HSE06 predicts that W2As4S7 [R3] has a computed VBM–CBM gap of 2.00 eV. r2SCAN predicts that wurtzite beryllium telluride [P63mc] has a computed VBM–CBM gap of 2.57 eV. Measurements on BeTe (F-43m) find a band gap of 2.8 eV (indirect).